First-principles data

[WC] HfZr2TiO8 in C222, no. 21, C222 configuration, 50% heteroatomic pairs (remark: doubtful: it includes the strain energy of another functional's geometry): energy per atom referenced to the C222-ordered phase with 100% unlike pairs = 0.948 meV/atom